Computed values

Y<sub>3</sub>Al<sub>5</sub>O<sub>12</sub> garnet, gadolinium replacing aluminum, lattice site of multiplicity 16 and Wyckoff letter a, bonded to 6 O, bond lengths averaging 1.92 Å | DFT-r2SCAN | Q<sub>Bader</sub>(Gd), q = 0: 2.16 e
anatase titania, gadolinium replacing titanium | DFT-r2SCAN | Q<sub>Bader</sub>(Gd), q = +2: 2.21 e | Q<sub>Bader</sub>(Gd), q = +1: 2.22 e
ordered Hf<sub>0.5</sub>Zr<sub>0.5</sub>O<sub>2</sub> (space group P2<sub>1</sub>, monoclinic), gadolinium replacing hafnium, atomically ordered alloy | DFT-r2SCAN | Q<sub>Bader</sub>(Gd), q = +1: 2.19 e | Q<sub>Bader</sub>(Gd), q = -1: 2.20 e
ferroelectric lithium metatantalate (space group R3c, rhombohedral), gadolinium replacing tantalum | DFT-r2SCAN | Q<sub>Bader</sub>(Gd), q = +2: 2.21 e | Q<sub>Bader</sub>(Gd), q = -2: 2.20 e
luzonite Ga<sub>0.75</sub>Al<sub>0.25</sub>As, gadolinium replacing aluminum, atomically ordered alloy | DFT-r2SCAN | Q<sub>Bader</sub>(Gd), q = 0: 1.66 e